Relaxed structures from a DFT study of the reaction O-VOCl2* + H2O → O-VCl2(OH)2* (addition across a double bond; following O-H* + VOCl3 → O-VOCl2* + HCl; the grafted V is bonded to one O of the surface) on α-cristobalite SiO2(101) with 4.9 single silanols per nm²

They can include metastable forms and reference structures, such as a clean host or a free molecule. Learned potentials proposed many of the starting structures, and made any amorphous part.

A slab (Cl2H17O66Si32V), relaxed in r2SCAN+rVV10 with the first 40 atoms held:
118
Lattice="12.8567 0 0 -2.0524 12.6918 0 0 0 25" pbc="T T F"
H 7.08 2.814 6
H 3.353 5.987 6
H -0.375 9.16 6
H 8.755 12.333 6
H 1.73 0.184 6.474
H 10.859 3.357 6.474
H 7.132 6.53 6.474
H 3.405 9.703 6.474
O 5.86 1.102 7.332
O 2.133 4.275 7.332
O 11.262 7.448 7.332
O 7.535 10.621 7.332
Si 6.589 2.542 7.355
Si 2.862 5.715 7.355
Si -0.866 8.888 7.355
Si 8.264 12.061 7.355
Si 2.254 0.295 7.843
O 9.267 0.518 7.774
Si 11.383 3.467 7.843
O 5.539 3.691 7.774
Si 7.656 6.64 7.843
O 1.812 6.864 7.774
Si 3.929 9.813 7.843
O 10.941 10.037 7.774
O 0 2.816 7.898
O 9.129 5.989 7.898
O 5.402 9.162 7.898
O 1.675 12.335 7.898
Si 5.232 0.017 8.345
O 2.383 1.84 8.29
Si 1.505 3.19 8.345
O 11.512 5.013 8.29
Si 10.634 6.363 8.345
O 7.785 8.186 8.29
Si 6.907 9.536 8.345
O 4.058 11.358 8.29
O 7.806 2.577 8.414
O 4.078 5.75 8.414
O 0.351 8.923 8.414
O 9.481 12.096 8.414
Si 9.102 1.72 8.841
Si 5.382 4.893 8.848
O 10.41 2.668 8.866
O 6.68 5.852 8.862
Si 1.65 8.064 8.853
O 2.951 9.023 8.864
Si 10.776 11.236 8.853
O -0.774 12.19 8.865
O 5.245 0.648 9.833
O 1.524 3.785 9.848
O 10.695 7.024 9.812
O 6.92 10.183 9.827
O 8.855 1.141 10.324
O 5.232 4.297 10.342
O 1.474 7.477 10.347
O 10.556 10.652 10.341
O 9.338 5.285 11.196
Si 4.642 0.41 11.307
Si 0.948 3.562 11.338
Si 10.065 6.728 11.261
O 5.529 8.504 11.27
Si 6.32 9.909 11.296
O 1.806 11.691 11.319
O 0.228 2.123 11.435
O 9 7.884 11.623
O 3.649 1.615 11.706
O -0.082 4.754 11.686
O 5.303 11.101 11.706
O 10.935 0.619 11.838
Si 9.49 1.316 11.8
Si 5.795 4.521 11.846
Si 2 7.666 11.869
Si 11.101 10.802 11.859
O -0.277 10.158 11.964
O 7.266 3.895 12.055
O 3.472 7.034 12.06
O 9.655 2.869 12.203
O 5.897 6.087 12.206
Si 8.817 4.243 12.325
O 2.114 9.23 12.261
Si 1.234 10.58 12.348
O -1.627 12.346 12.303
O 5.855 0.442 12.384
Si 12.403 1.011 12.404
O 2.16 3.652 12.414
O 11.227 6.763 12.382
Si 5.006 7.425 12.367
O 7.513 9.92 12.384
Si 5.135 12.313 12.747
O 8.475 0.575 12.825
Si 3.48 2.802 12.793
O 4.781 3.75 12.837
Si -0.315 5.915 12.797
O 0.97 6.897 12.849
Si 8.803 9.023 12.76
O 10.102 9.982 12.835
O 9.027 4.913 13.796
O 1.368 11.265 13.815
O 12.216 1.514 13.914
O 5.138 8.029 13.864
H 9.926 4.867 14.152
O -0.67 5.285 14.245
H 6.029 8.159 14.209
O 8.448 8.322 14.185
O 3.188 2.229 14.291
H 8.77 7.424 14.322
O 4.935 11.699 14.269
H -0.037 2.109 14.394
H -0.047 4.652 14.646
H 1.266 10.714 14.595
H 3.825 1.625 14.703
H 1.813 2.952 15.076
O 0.916 3.263 15.331
O 5.127 0.508 15.52
V 4.103 12.027 15.747
H 0.838 3.114 16.278
Cl 3.062 10.283 16.468
Cl 5.522 12.671 17.214

A slab (Cl2H17O66Si32V), relaxed in r2SCAN+rVV10 with the first 40 atoms held:
118
Lattice="12.8567 0 0 -2.0524 12.6918 0 0 0 25" pbc="T T F"
H 7.08 2.814 6
H 3.353 5.987 6
H -0.375 9.16 6
H 8.755 12.333 6
H 1.73 0.184 6.474
H 10.859 3.357 6.474
H 7.132 6.53 6.474
H 3.405 9.703 6.474
O 5.86 1.102 7.332
O 2.133 4.275 7.332
O 11.262 7.448 7.332
O 7.535 10.621 7.332
Si 6.589 2.542 7.355
Si 2.862 5.715 7.355
Si -0.866 8.888 7.355
Si 8.264 12.061 7.355
Si 2.254 0.295 7.843
O 9.267 0.518 7.774
Si 11.383 3.467 7.843
O 5.539 3.691 7.774
Si 7.656 6.64 7.843
O 1.812 6.864 7.774
Si 3.929 9.813 7.843
O 10.941 10.037 7.774
O 0 2.816 7.898
O 9.129 5.989 7.898
O 5.402 9.162 7.898
O 1.675 12.335 7.898
Si 5.232 0.017 8.345
O 2.383 1.84 8.29
Si 1.505 3.19 8.345
O 11.512 5.013 8.29
Si 10.634 6.363 8.345
O 7.785 8.186 8.29
Si 6.907 9.536 8.345
O 4.058 11.358 8.29
O 7.806 2.577 8.414
O 4.078 5.75 8.414
O 0.351 8.923 8.414
O 9.481 12.096 8.414
Si 9.104 1.723 8.84
Si 5.381 4.894 8.846
O 10.41 2.672 8.865
O 6.679 5.852 8.862
Si 1.648 8.064 8.861
O 2.951 9.021 8.863
Si 10.773 11.237 8.851
O -0.771 12.183 8.867
O 1.568 3.8 9.839
O 10.687 7.02 9.814
O 6.925 10.173 9.829
O 5.246 0.601 9.856
O 8.871 1.155 10.33
O 5.222 4.293 10.335
O 10.505 10.673 10.339
O 1.463 7.504 10.366
O 0.181 2.081 11.241
O 9.273 5.306 11.182
Si 4.634 0.373 11.33
Si 0.931 3.511 11.291
Si 10.041 6.729 11.256
O 5.481 8.521 11.264
Si 6.3 9.91 11.288
O 1.814 11.646 11.396
O -0.113 4.697 11.625
O 9 7.904 11.619
O 3.644 1.591 11.694
O 5.307 11.132 11.667
Si 9.473 1.357 11.815
Si 5.749 4.53 11.847
O 10.918 0.671 11.916
Si 1.949 7.658 11.909
O -0.338 10.148 11.914
Si 11.05 10.811 11.854
O 7.218 3.903 12.084
O 3.433 7.056 12.098
O 9.622 2.911 12.217
O 5.854 6.098 12.193
Si 8.766 4.276 12.331
O -1.653 12.352 12.317
O 5.825 0.403 12.441
Si 12.43 1.056 12.35
O 2.083 3.536 12.435
O 11.206 6.72 12.374
Si 4.973 7.442 12.373
O 2.025 9.211 12.36
O 7.474 9.907 12.394
Si 1.14 10.561 12.4
Si 5.145 12.308 12.747
O 8.444 0.618 12.824
Si 3.45 2.763 12.8
O 4.712 3.767 12.819
Si -0.35 5.832 12.756
O 0.928 6.818 12.844
Si 8.775 9.024 12.768
O 10.055 10.009 12.846
O 12.502 1.763 13.796
O 8.982 4.968 13.791
O 5.141 8.047 13.864
O 0.981 11.171 13.896
H 9.884 4.926 14.141
O -0.727 5.111 14.166
H 6.038 8.16 14.201
O 8.426 8.306 14.184
O 3.285 2.139 14.297
H -0.407 4.208 14.295
H 8.73 7.399 14.306
H 1.698 11.639 14.341
O 5.038 11.639 14.253
H 0.174 1.259 14.481
H 4.076 1.763 14.704
H -0.526 12.331 14.934
H 2.026 1.066 15.11
O 4.952 0.005 15.446
O 1.296 0.475 15.364
V 4.171 11.793 15.738
Cl 3.503 9.877 16.381
Cl 7.44 0.062 17.206

A slab (Cl2H17O66Si32V), relaxed in r2SCAN+rVV10 with the first 40 atoms held:
118
Lattice="12.8567 0 0 -2.0524 12.6918 0 0 0 25" pbc="T T F"
H 7.08 2.814 6
H 3.353 5.987 6
H -0.375 9.16 6
H 8.755 12.333 6
H 1.73 0.184 6.474
H 10.859 3.357 6.474
H 7.132 6.53 6.474
H 3.405 9.703 6.474
O 5.86 1.102 7.332
O 2.133 4.275 7.332
O 11.262 7.448 7.332
O 7.535 10.621 7.332
Si 6.589 2.542 7.355
Si 2.862 5.715 7.355
Si -0.866 8.888 7.355
Si 8.264 12.061 7.355
Si 2.254 0.295 7.843
O 9.267 0.518 7.774
Si 11.383 3.467 7.843
O 5.539 3.691 7.774
Si 7.656 6.64 7.843
O 1.812 6.864 7.774
Si 3.929 9.813 7.843
O 10.941 10.037 7.774
O 0 2.816 7.898
O 9.129 5.989 7.898
O 5.402 9.162 7.898
O 1.675 12.335 7.898
Si 5.232 0.017 8.345
O 2.383 1.84 8.29
Si 1.505 3.19 8.345
O 11.512 5.013 8.29
Si 10.634 6.363 8.345
O 7.785 8.186 8.29
Si 6.907 9.536 8.345
O 4.058 11.358 8.29
O 7.806 2.577 8.414
O 4.078 5.75 8.414
O 0.351 8.923 8.414
O 9.481 12.096 8.414
Si 9.104 1.721 8.844
Si 5.381 4.894 8.845
Si 10.775 11.236 8.849
O 10.409 2.672 8.865
O 6.68 5.852 8.862
Si 1.649 8.064 8.858
O 2.952 9.021 8.862
O -0.775 12.189 8.866
O 5.239 0.633 9.839
O 1.553 3.792 9.845
O 10.682 7.019 9.815
O 6.913 10.178 9.828
O 8.886 1.149 10.336
O 5.223 4.296 10.334
O 10.533 10.655 10.335
O 1.464 7.489 10.356
O 9.279 5.309 11.202
Si 4.608 0.388 11.302
O 0.129 2.125 11.286
Si 0.916 3.537 11.303
Si 10.036 6.74 11.26
O 5.489 8.523 11.276
Si 6.291 9.922 11.293
O 1.782 11.665 11.319
O -0.102 4.745 11.637
O 8.993 7.916 11.618
O 3.609 1.602 11.672
O 5.287 11.132 11.68
Si 9.455 1.347 11.836
Si 5.748 4.533 11.846
Si 1.967 7.677 11.889
Si 11.074 10.808 11.851
O 10.903 0.665 11.978
O -0.313 10.162 11.967
O 7.216 3.905 12.086
O 3.439 7.044 12.087
O 9.612 2.904 12.23
O 5.859 6.099 12.199
Si 8.763 4.275 12.341
O 2.078 9.236 12.289
O -1.635 12.363 12.276
O 5.804 0.437 12.399
Si 12.426 1.046 12.362
O 2.069 3.547 12.447
O 11.201 6.752 12.381
Si 4.974 7.442 12.377
O 7.476 9.929 12.389
Si 1.193 10.582 12.386
Si 5.094 12.316 12.75
O 8.414 0.61 12.833
Si 3.442 2.769 12.785
O 4.704 3.769 12.811
Si -0.342 5.888 12.76
O 0.931 6.877 12.845
Si 8.776 9.044 12.761
O 10.06 10.024 12.839
O 12.554 1.695 13.842
O 8.975 4.961 13.805
O 5.124 8.038 13.873
O 1.315 11.168 13.882
H 9.878 4.927 14.152
O -0.713 5.182 14.182
H 6.017 8.18 14.211
O 8.433 8.334 14.183
O 3.298 2.136 14.284
H 8.736 7.428 14.309
H 0.609 11.7 14.291
O 4.909 11.668 14.253
H -0.308 4.328 14.367
H 0.203 1.155 14.479
H 4.113 1.779 14.679
H 2.223 0.983 14.946
O 1.619 0.241 15.181
O 5.208 0.553 15.578
V 4.149 12.031 15.768
H 1.698 0.123 16.132
Cl 3.107 10.35 16.577
Cl 5.668 12.652 17.145

A slab (Cl2H17O66Si32V), relaxed in r2SCAN+rVV10 with the first 40 atoms held:
118
Lattice="12.8567 0 0 -2.0524 12.6918 0 0 0 25" pbc="T T F"
H 7.08 2.814 6
H 3.353 5.987 6
H -0.375 9.16 6
H 8.755 12.333 6
H 1.73 0.184 6.474
H 10.859 3.357 6.474
H 7.132 6.53 6.474
H 3.405 9.703 6.474
O 5.86 1.102 7.332
O 2.133 4.275 7.332
O 11.262 7.448 7.332
O 7.535 10.621 7.332
Si 6.589 2.542 7.355
Si 2.862 5.715 7.355
Si -0.866 8.888 7.355
Si 8.264 12.061 7.355
Si 2.254 0.294 7.843
O 9.266 0.518 7.774
Si 11.383 3.467 7.843
O 5.539 3.691 7.774
Si 7.656 6.64 7.843
O 1.812 6.864 7.774
Si 3.929 9.813 7.843
O 10.942 10.037 7.774
O 0 2.816 7.898
O 9.129 5.989 7.898
O 5.402 9.162 7.898
O 1.675 12.335 7.898
Si 5.232 0.017 8.345
O 2.383 1.84 8.29
Si 1.505 3.19 8.345
O 11.512 5.013 8.29
Si 10.634 6.363 8.345
O 7.785 8.186 8.29
Si 6.907 9.536 8.345
O 4.058 11.358 8.29
O 7.806 2.577 8.414
O 4.078 5.75 8.414
O 0.351 8.923 8.414
O 9.48 12.096 8.414
Si 9.102 1.72 8.841
Si 5.382 4.893 8.848
O 10.41 2.668 8.866
O 6.679 5.853 8.863
Si 1.65 8.065 8.853
O 2.952 9.023 8.864
Si 10.776 11.236 8.853
O -0.774 12.19 8.865
O 5.247 0.649 9.833
O 1.526 3.786 9.848
O 10.693 7.023 9.814
O 6.92 10.184 9.826
O 8.855 1.137 10.323
O 5.232 4.298 10.342
O 1.474 7.479 10.348
O 10.556 10.653 10.341
O 9.335 5.29 11.204
Si 4.643 0.411 11.306
Si 0.947 3.563 11.337
Si 10.065 6.732 11.265
O 5.533 8.505 11.272
Si 6.321 9.912 11.295
O 1.806 11.692 11.316
O 0.224 2.126 11.433
O 9.004 7.891 11.629
O 3.649 1.616 11.704
O -0.08 4.758 11.684
O 5.302 11.103 11.703
O 10.935 0.617 11.838
Si 9.49 1.315 11.798
Si 5.795 4.521 11.846
Si 2.001 7.668 11.869
Si 11.104 10.805 11.857
O -0.275 10.16 11.96
O 7.265 3.893 12.057
O 3.473 7.037 12.059
O 9.656 2.868 12.196
O 5.897 6.086 12.206
Si 8.816 4.241 12.329
O 2.116 9.232 12.261
Si 1.235 10.582 12.346
O -1.623 12.35 12.298
O 5.854 0.442 12.385
Si 12.403 1.012 12.402
O 2.159 3.65 12.415
O 11.229 6.765 12.384
Si 5.008 7.426 12.368
O 7.514 9.928 12.382
Si 5.136 12.313 12.746
O 8.474 0.576 12.824
Si 3.479 2.801 12.792
O 4.779 3.751 12.837
Si -0.313 5.917 12.797
O 0.972 6.899 12.849
Si 8.805 9.032 12.762
O 10.105 9.989 12.836
O 9.027 4.899 13.804
O 1.366 11.268 13.812
O 12.216 1.514 13.913
O 5.139 8.029 13.865
H 9.927 4.853 14.156
O -0.667 5.285 14.244
H 6.03 8.158 14.212
O 8.442 8.342 14.19
O 3.189 2.226 14.29
O 4.937 11.695 14.267
H -0.036 2.106 14.394
H 8.796 7.462 14.356
H -0.042 4.652 14.644
H 1.285 10.714 14.592
H 3.824 1.618 14.7
H 1.815 2.952 15.078
O 0.919 3.264 15.333
O 5.129 0.491 15.532
V 4.103 12.007 15.746
H 0.843 3.122 16.28
Cl 3.058 10.253 16.442
Cl 5.519 12.628 17.225

A slab (Cl2H15O65Si32V), relaxed in r2SCAN+rVV10 with the first 40 atoms held:
115
Lattice="12.8567 0 0 -2.0524 12.6918 0 0 0 25" pbc="T T F"
H 7.08 2.814 6
H 3.353 5.987 6
H -0.375 9.16 6
H 8.755 12.333 6
H 1.73 0.184 6.474
H 10.859 3.357 6.474
H 7.132 6.53 6.474
H 3.405 9.703 6.474
O 5.86 1.102 7.332
O 2.133 4.275 7.332
O 11.262 7.448 7.332
O 7.535 10.621 7.332
Si 6.589 2.542 7.355
Si 2.862 5.715 7.355
Si -0.866 8.888 7.355
Si 8.264 12.061 7.355
Si 2.254 0.294 7.843
O 9.266 0.518 7.774
Si 11.383 3.467 7.843
O 5.539 3.691 7.774
Si 7.656 6.64 7.843
O 1.812 6.864 7.774
Si 3.929 9.813 7.843
O 10.942 10.037 7.774
O 0 2.816 7.898
O 9.129 5.989 7.898
O 5.402 9.162 7.898
O 1.675 12.335 7.898
Si 5.232 0.017 8.345
O 2.383 1.84 8.29
Si 1.505 3.19 8.345
O 11.512 5.013 8.29
Si 10.634 6.363 8.345
O 7.785 8.186 8.29
Si 6.907 9.536 8.345
O 4.058 11.358 8.29
O 7.806 2.577 8.414
O 4.078 5.75 8.414
O 0.351 8.923 8.414
O 9.48 12.096 8.414
Si 9.108 1.72 8.847
Si 10.777 11.239 8.846
O 10.409 2.676 8.864
Si 5.377 4.891 8.853
O 6.679 5.848 8.864
Si 1.648 8.065 8.853
O 2.953 9.019 8.865
O -0.772 12.188 8.865
O 5.27 0.641 9.833
O 1.557 3.824 9.828
O 10.65 7.007 9.824
O 6.912 10.155 9.838
O 8.943 1.129 10.341
O 5.184 4.304 10.345
O 10.537 10.677 10.337
O 1.437 7.5 10.351
O 0.172 2.095 11.216
Si 4.644 0.365 11.288
Si 0.92 3.531 11.276
O 9.25 5.332 11.264
Si 10.029 6.75 11.29
O 5.526 8.486 11.328
Si 6.326 9.891 11.316
O 1.852 11.619 11.275
O -0.119 4.706 11.642
O 3.605 1.541 11.657
O 9.018 7.946 11.673
O 5.302 11.092 11.7
Si 9.49 1.354 11.849
Si -1.738 10.826 11.837
Si 5.719 4.475 11.865
Si 1.962 7.639 11.877
O -0.269 10.164 11.903
O 7.191 3.842 12.033
O 3.439 7.009 12.016
O 10.949 0.704 12.066
O 9.609 2.914 12.218
Si 12.494 1.063 12.35
O 5.83 6.033 12.272
O 2.093 9.19 12.333
Si 1.234 10.556 12.339
O -1.566 12.38 12.271
O 5.829 0.413 12.395
O 2.079 3.527 12.406
Si 8.718 4.259 12.36
O 11.226 6.743 12.374
Si 4.965 7.388 12.386
O 7.513 9.932 12.402
Si 5.126 12.3 12.746
O 8.443 0.592 12.823
Si 3.412 2.696 12.782
O 4.697 3.672 12.831
Si -0.342 5.855 12.767
O 0.95 6.827 12.838
Si 8.836 9.088 12.816
O 10.121 10.066 12.845
O -0.188 1.757 13.815
O 1.341 11.162 13.841
O 8.802 4.869 13.855
O 5.172 7.918 13.908
H 0.928 12.009 14.03
H 0.689 1.709 14.214
O 3.097 2.013 14.224
H 9.67 5.084 14.214
O -0.69 5.166 14.196
H -0.402 4.258 14.332
O 8.685 8.476 14.3
H 4.611 8.616 14.257
O 4.946 11.657 14.254
H 7.87 8.011 14.511
H 3.823 1.636 14.742
O 5.04 0.296 15.569
V 4.092 11.876 15.747
Cl 3.22 10.008 16.346
Cl 5.471 12.54 17.238

A slab (Cl2H17O66Si32V), relaxed in r2SCAN+rVV10 with the first 40 atoms held:
118
Lattice="12.8567 0 0 -2.0524 12.6918 0 0 0 25" pbc="T T F"
H 7.08 2.814 6
H 3.353 5.987 6
H -0.375 9.16 6
H 8.755 12.333 6
H 1.73 0.184 6.474
H 10.859 3.357 6.474
H 7.132 6.53 6.474
H 3.405 9.703 6.474
O 5.86 1.102 7.332
O 2.133 4.275 7.332
O 11.262 7.448 7.332
O 7.535 10.621 7.332
Si 6.589 2.542 7.355
Si 2.862 5.715 7.355
Si -0.866 8.888 7.355
Si 8.264 12.061 7.355
Si 2.254 0.295 7.843
O 9.267 0.518 7.774
Si 11.383 3.467 7.843
O 5.539 3.691 7.774
Si 7.656 6.64 7.843
O 1.812 6.864 7.774
Si 3.929 9.813 7.843
O 10.941 10.037 7.774
O 0 2.816 7.898
O 9.129 5.989 7.898
O 5.402 9.162 7.898
O 1.675 12.335 7.898
Si 5.232 0.017 8.345
O 2.383 1.84 8.29
Si 1.505 3.19 8.345
O 11.512 5.013 8.29
Si 10.634 6.363 8.345
O 7.785 8.186 8.29
Si 6.907 9.536 8.345
O 4.058 11.358 8.29
O 7.806 2.577 8.414
O 4.078 5.75 8.414
O 0.351 8.923 8.414
O 9.481 12.096 8.414
Si 9.108 1.721 8.849
Si 5.38 4.893 8.847
O 10.408 2.677 8.863
O 6.678 5.852 8.863
Si 1.652 8.066 8.858
O 2.954 9.022 8.862
Si 10.774 11.236 8.851
O -0.774 12.186 8.866
O 5.242 0.633 9.837
O 1.534 3.817 9.834
O 10.663 7.02 9.816
O 6.914 10.18 9.822
O 5.205 4.303 10.339
O 10.513 10.657 10.334
O 8.93 1.152 10.351
O 1.492 7.5 10.365
O 9.194 5.366 11.214
Si 4.58 0.425 11.292
O 0.104 2.149 11.264
Si 0.878 3.571 11.286
Si 9.987 6.777 11.254
O 5.433 8.589 11.297
Si 6.256 9.986 11.273
O 1.75 11.704 11.335
O 3.594 1.662 11.608
O -0.142 4.781 11.615
O 8.966 7.981 11.589
O 5.269 11.224 11.589
Si 9.436 1.392 11.872
Si 5.693 4.542 11.863
Si 1.933 7.72 11.912
Si 11.05 10.83 11.852
O -0.344 10.173 11.959
O 10.888 0.748 12.121
O 7.161 3.933 12.129
O 9.564 2.961 12.223
O 5.808 6.124 12.182
O 3.408 7.116 12.203
O -1.657 12.39 12.24
O 2.043 9.281 12.301
O 5.756 0.474 12.411
Si 12.443 1.087 12.382
O 2.028 3.593 12.427
Si 8.708 4.321 12.359
O 11.147 6.777 12.38
Si 4.961 7.477 12.373
O 7.429 9.989 12.38
Si 1.144 10.627 12.399
Si -0.389 5.916 12.747
Si 8.729 9.099 12.739
Si 5.057 12.351 12.729
O 8.364 0.659 12.837
Si 3.381 2.776 12.771
O 4.636 3.796 12.826
O 0.88 6.913 12.837
O 10.022 10.061 12.844
O 8.933 5.001 13.822
O -0.194 1.734 13.858
O 5.269 8.062 13.886
O 1.069 11.234 13.879
H 6.214 8.125 14.117
O 8.305 8.363 14.133
O 4.859 11.582 14.149
O 3.122 2.076 14.212
H 9.832 4.949 14.174
O -0.76 5.216 14.169
H 0.672 1.594 14.26
H -0.306 4.402 14.406
H 8.738 7.532 14.357
H 1.834 11.578 14.384
H 3.795 1.47 14.546
H 4.501 8.984 14.917
O 2.951 12.315 15.483
O 4.113 9.565 15.649
V 4.437 11.222 15.818
H 2.467 12.419 16.313
Cl 6.504 11.542 16.452
Cl 3.774 11.413 17.957

A slab (Cl2H17O66Si32V), relaxed in r2SCAN+rVV10 with the first 40 atoms held:
118
Lattice="12.8567 0 0 -2.0524 12.6918 0 0 0 25" pbc="T T F"
H 7.08 2.814 6
H 3.353 5.987 6
H -0.375 9.16 6
H 8.755 12.333 6
H 1.73 0.184 6.474
H 10.859 3.357 6.474
H 7.132 6.53 6.474
H 3.405 9.703 6.474
O 5.86 1.102 7.332
O 2.133 4.275 7.332
O 11.262 7.448 7.332
O 7.535 10.621 7.332
Si 6.589 2.542 7.355
Si 2.862 5.715 7.355
Si -0.866 8.888 7.355
Si 8.264 12.061 7.355
Si 2.254 0.295 7.843
O 9.267 0.518 7.774
Si 11.383 3.467 7.843
O 5.539 3.691 7.774
Si 7.656 6.64 7.843
O 1.812 6.864 7.774
Si 3.929 9.813 7.843
O 10.941 10.037 7.774
O 0 2.816 7.898
O 9.129 5.989 7.898
O 5.402 9.162 7.898
O 1.675 12.335 7.898
Si 5.232 0.017 8.345
O 2.383 1.84 8.29
Si 1.505 3.19 8.345
O 11.512 5.013 8.29
Si 10.634 6.363 8.345
O 7.785 8.186 8.29
Si 6.907 9.536 8.345
O 4.058 11.358 8.29
O 7.806 2.577 8.414
O 4.078 5.75 8.414
O 0.351 8.923 8.414
O 9.481 12.096 8.414
Si 9.108 1.72 8.848
Si 5.376 4.889 8.844
Si 10.776 11.237 8.85
O 10.407 2.679 8.862
O 6.676 5.849 8.866
Si 1.653 8.066 8.859
O 2.955 9.022 8.863
O -0.773 12.188 8.865
O 5.255 0.636 9.837
O 1.547 3.838 9.82
O 10.624 7.012 9.827
O 6.921 10.181 9.818
O 8.944 1.135 10.345
O 5.173 4.268 10.32
O 10.536 10.664 10.338
O 1.5 7.512 10.372
O 0.126 2.158 11.23
Si 4.611 0.398 11.296
Si 0.893 3.583 11.269
O 9.214 5.368 11.29
Si 10.003 6.778 11.299
O 5.505 8.559 11.324
Si 6.294 9.975 11.28
O 1.809 11.662 11.313
O 3.598 1.607 11.638
O -0.131 4.78 11.61
O 5.276 11.189 11.6
O 8.986 7.975 11.691
Si 5.704 4.474 11.832
Si 11.094 10.859 11.846
Si 9.469 1.378 11.86
Si 1.961 7.706 11.917
O 7.169 3.843 12.035
O -0.304 10.191 11.958
O 10.926 0.738 12.102
O 5.838 6.058 12.14
O 9.592 2.943 12.208
O 3.446 7.104 12.173
O -1.599 12.421 12.22
Si 5.008 7.413 12.346
O 2.07 9.259 12.343
O 5.787 0.45 12.418
Si 12.476 1.103 12.358
O 2.057 3.602 12.393
Si 8.69 4.275 12.371
O 11.2 6.788 12.382
O 7.482 10.028 12.363
Si 1.189 10.619 12.401
Si 5.094 12.333 12.726
O 8.406 0.631 12.828
Si 3.379 2.752 12.767
O 4.66 3.741 12.824
Si -0.357 5.904 12.759
O 0.928 6.886 12.846
Si 8.779 9.149 12.783
O 10.068 10.118 12.855
O -0.164 1.771 13.827
O 8.754 4.862 13.874
O 5.327 7.925 13.89
O 1.129 11.287 13.86
H 6.268 7.929 14.14
H 0.724 1.695 14.199
O 3.048 2.086 14.212
H 9.611 5.095 14.245
O -0.699 5.195 14.178
O 8.434 8.441 14.208
O 4.914 11.573 14.158
H -0.381 4.298 14.324
H 3.607 1.364 14.518
H 1.889 11.43 14.457
H 4.547 8.755 14.829
H 8.301 9.034 14.958
O 4.075 9.374 15.51
O 3.018 11.967 15.673
V 4.575 10.961 15.753
Cl 6.793 10.711 16.108
H 2.615 12.063 16.545
Cl 4.399 11.287 17.959

A slab (Cl2H17O66Si32V), relaxed in r2SCAN+rVV10 with the first 40 atoms held:
118
Lattice="12.8567 0 0 -2.0524 12.6918 0 0 0 25" pbc="T T F"
H 7.08 2.814 6
H 3.353 5.987 6
H -0.375 9.16 6
H 8.755 12.333 6
H 1.73 0.184 6.474
H 10.859 3.357 6.474
H 7.132 6.53 6.474
H 3.405 9.703 6.474
O 5.86 1.102 7.332
O 2.133 4.275 7.332
O 11.262 7.448 7.332
O 7.535 10.621 7.332
Si 6.589 2.542 7.355
Si 2.862 5.715 7.355
Si -0.866 8.888 7.355
Si 8.264 12.061 7.355
Si 2.254 0.295 7.843
O 9.267 0.518 7.774
Si 11.383 3.467 7.843
O 5.539 3.691 7.774
Si 7.656 6.64 7.843
O 1.812 6.864 7.774
Si 3.929 9.813 7.843
O 10.941 10.037 7.774
O 0 2.816 7.898
O 9.129 5.989 7.898
O 5.402 9.162 7.898
O 1.675 12.335 7.898
Si 5.232 0.017 8.345
O 2.383 1.84 8.29
Si 1.505 3.19 8.345
O 11.512 5.013 8.29
Si 10.634 6.363 8.345
O 7.785 8.186 8.29
Si 6.907 9.536 8.345
O 4.058 11.358 8.29
O 7.806 2.577 8.414
O 4.078 5.75 8.414
O 0.351 8.923 8.414
O 9.481 12.096 8.414
Si 9.107 1.721 8.851
O 10.409 2.676 8.863
Si 5.377 4.892 8.855
O 6.68 5.847 8.864
Si 1.646 8.064 8.851
O 2.954 9.015 8.866
Si 10.78 11.238 8.851
O -0.773 12.192 8.864
O 5.267 0.634 9.834
O 1.547 3.831 9.822
O 10.656 7.01 9.823
O 6.913 10.171 9.829
O 1.409 7.49 10.341
O 10.577 10.665 10.347
O 8.933 1.156 10.354
O 5.187 4.322 10.357
O 0.15 2.108 11.215
O 9.241 5.303 11.215
Si 4.624 0.357 11.286
Si 0.9 3.542 11.266
Si 10.019 6.722 11.272
O 5.517 8.481 11.264
Si 6.296 9.9 11.293
O 1.815 11.621 11.266
O 3.592 1.55 11.628
O -0.146 4.718 11.62
O 8.985 7.898 11.666
O 5.273 11.091 11.682
Si 9.445 1.359 11.878
Si 5.675 4.494 11.893
Si 1.936 7.64 11.863
Si -1.748 10.839 11.868
O 3.411 6.996 11.982
O -0.278 10.208 12.035
O 10.916 0.741 12.098
O 7.16 3.899 12.098
O 9.549 2.917 12.286
O 5.771 6.05 12.324
Si 4.925 7.425 12.342
O 2.076 9.187 12.306
O -1.626 12.396 12.281
O 5.799 0.401 12.402
Si 12.465 1.091 12.363
O 2.065 3.567 12.388
Si 8.7 4.287 12.362
O 11.192 6.732 12.382
O 7.494 9.933 12.373
Si 1.256 10.579 12.385
O 8.403 0.57 12.83
Si 3.37 2.687 12.761
O 4.651 3.672 12.838
Si -0.361 5.852 12.757
O 0.924 6.831 12.835
Si 8.8 9.07 12.764
O 10.079 10.047 12.832
Si 5.085 12.271 12.768
O -0.183 1.8 13.817
O 8.883 5.01 13.813
O 5.074 8.194 13.761
O 1.423 11.272 13.838
H 0.709 1.738 14.185
O 3.012 1.981 14.183
H 9.772 4.972 14.191
O -0.717 5.146 14.179
O 8.52 8.419 14.241
H -0.386 4.254 14.326
H 8.554 7.457 14.311
O 4.876 11.624 14.25
H 3.388 1.109 14.354
H 2.073 10.876 14.456
H 4.977 7.749 14.616
H 7.248 9.351 15.107
O 6.731 10.159 15.334
O 3.311 10.135 15.476
V 5.079 10.549 15.618
H 3.071 9.326 15.947
Cl 5.055 8.472 16.771
Cl 5.156 11.894 17.268
